With MACE-MPA-0 (machine-learned potential), we obtain for ordered Cu₂GeTe₁.₅Se₁.₅ [P1, No. 1] a formation energy of -0.18 eV per atom. Calculations on In₅AlP₄Sb₂ [Pm, No. 6] with DFT (PBEsol) yield a formation energy of -0.15 eV per atom.